- monoclinic Bi3 In3 S7 Se1 (Cm): PET-OMAD-S (machine-learned potential) Hill shear modulus 9.06 GPa, Hill Young's modulus EH 25.66 GPa, maximum zone-centre vibrational frequency of the computational cell 277.4 cm^-1, energy of mixing ΔE_mix (reference states: In3Bi3Se8 and In3Bi3S8, both in space group R-3m) 3.716 meV atom⁻¹, Poisson's ratio (Hill) 0.416, longitudinal wave speed cL in a polycrystal 3.346 km s⁻¹